Calculated properties

Task: estimate the ωB97M-V/SMD//B3LYP-D4 with no outer waters result for the aqueous species In(C2H8N2)(OH)(H2O)3²⁺ (octahedral, singlet, ligand bound by 2 amine N; ligand, in any protonation state: ethylenediamine).
Answer: intrinsic atomic orbital partial charge on indium 1.59 e, intrinsic atomic orbital charge on the ethylenediamine ligand 0.53 e, partial charge on the hydroxide ligand from intrinsic atomic orbital analysis -0.61 e, average net charge per water ligand from IAO population analysis 0.16 e and max q_IAO(H) 0.439 e

Task: estimate the ωB97M-V/SMD//B3LYP-D4 with no outer waters result for the aqueous species In(C6H4N3)(H2O)6²⁺ (pentagonal bipyramidal, singlet, ligand bound by 1 ring N; ligand, in any protonation state: benzotriazole).
Answer: intrinsic atomic orbital partial charge on indium 1.62 e, intrinsic atomic orbital charge on the benzotriazole ligand -0.57 e, average net charge per water ligand from IAO population analysis 0.16 e and max q_IAO(H) 0.447 e

Task: estimate the ωB97M-V/SMD//B3LYP-D4 with no outer waters result for the [In(C10H8N2)(H2O)4]³⁺ complex in water (octahedral, singlet, ligand bound by 2 ring N; ligand, in any protonation state: 2,2′-bipyridine).
Answer: intrinsic atomic orbital partial charge on indium 1.66 e, intrinsic atomic orbital charge on the 2,2′-bipyridine ligand 0.56 e, average net charge per water ligand from IAO population analysis 0.19 e and max q_IAO(H) 0.448 e

Q: What does ωB97M-V/SMD//B3LYP-D4 with no outer waters give for [In(C2H4NO2)(OH)(H2O)3]⁺(aq) (distorted octahedral, singlet, ligand bound by 1 amine N and 1 carboxyl O; ligand, in any protonation state: glycinate)?
A: The intrinsic atomic orbital partial charge on indium is 1.61 e, the intrinsic atomic orbital charge on the glycinate ligand is -0.49 e, the partial charge on the hydroxide ligand from intrinsic atomic orbital analysis is -0.61 e, the average net charge per water ligand from IAO population analysis is 0.16 e and the max q_IAO(H) is 0.439 e.

Task: estimate the ωB97M-V/SMD//B3LYP-D4 with no outer waters result for aqueous [In(OH)(H2O)5]²⁺ (octahedral, singlet).
Answer: intrinsic atomic orbital partial charge on indium 1.70 e, average net charge per water ligand from IAO population analysis 0.18 e, partial charge on the hydroxide ligand from intrinsic atomic orbital analysis -0.60 e and max q_IAO(H) 0.445 e